Simulation summary

Crystal & Space group & Case & Theory & Remark & Result \\
\hline
HfMn3Pt12 & P4/mmm & neutral V_Pt defect (site 4 of 5), relative to the pure elements, supercell of 32 atoms & DFT (PBEsol) & - & defect formation enthalpy ΔHf 1.90 eV \\
Y3Zn2Al7 & R-3m & neutral Zn_Al defect (6-fold site), relative to the pure elements, supercell of 48 atoms & SOGGA & doubtful: it includes the strain energy of another functional's geometry & defect formation enthalpy ΔHf -0.01 eV \\
Fe2Ni & Cmcm & - & PET-OMat-S (machine-learned potential) & - & volume 11.4 Å³ per atom \\
In3Al2P5 & Cm & (010) surface, 6.1 Å film & r2SCAN+D4 & - & EA 4.68 eV \\
ordered Ba0.5Sr0.5SnSe2 & P2/m & I_Se defect (next to 1 Ba, 3 Sn and 2 Sr), on 1 of 16 sublattice sites & r2SCAN-L & doubtful: it includes the strain energy of another functional's geometry & substitution energy 0.90 eV \\
NbW3Se4Te4 & P3m1 & neutral W-on-Se antisite (site 2 of 4), 36-atom cell & HSE06 hybrid DFT & - & D(E) averaged from about 0.4 eV below to about 0.4 eV above EF 0.276 states/eV per atom \\
Mo2GaB & P63/mmc & - & r2SCAN meta-GGA & - & volume 13.6 Å³ per atom \\
Ba4GaO & Pmn21 & (110) face, 12.4 Å thick & DFT (PBEsol) & - & surface energy σ 0.43 J/m2 \\
TlAu3O6 & C2/m & sheet, 2 layers & HSE06+D3 & - & cleavage energy 0.46 J/m2 \\
ordered Hf0.5Zr0.5NiGe2 & P4mm & W_Zr defect, on 1 of 4 sublattice sites & DFT (PBEsol) & - & substitution energy 2.56 eV \\
TiP2S6 & R3 & two-dimensional structure, 1L & EV93 & - & CBM effective mass 4.77 m_0 \\
La3SnSb2 & Immm & neutral Sn_Sb defect, supercell size: 30 atoms & SOGGA & - & D(E) averaged from about 0.4 eV below to about 0.4 eV above EF 0.685 states/eV per atom \\